1. amorphous HfO$_{2}$ surface with 6.7 F atoms per nm², reaction MoOCl4 → MoOCl3* + Cl* (with one of the surface's O pulled off it and onto the Mo in the product's settled form), 1.19 nm² cell: optB88-vdW//r2SCAN+rVV10 (remark: r2SCAN+rVV10 missed its lab check on barriers; a lower path may exist; an unconfirmed saddle; one patch of a glass that a learned potential made; the slab has a lower form) energy barrier with respect to the adsorbed state 0.94 eV, E$_{TS}$ − E(separated reactants) -0.62 eV
2. TiN(111), with a full layer of O in the places of the next N, and H on one O in three, reaction O-H* + Hf(MeCp)2Me(OMe) → O-Hf(MeCp)2Me* + MeOH (Hf(MeCp)2Me(OMe) = methoxo(methyl)bis(methylcyclopentadienyl)hafnium), 1.62 nm² cell: RPBE//r2SCAN+rVV10 (remark: r2SCAN+rVV10 missed its lab check on barriers; the saddle may be that of another motion) energy barrier with respect to the adsorbed state 2.30 eV, E$_{TS}$ − E(separated reactants) 2.60 eV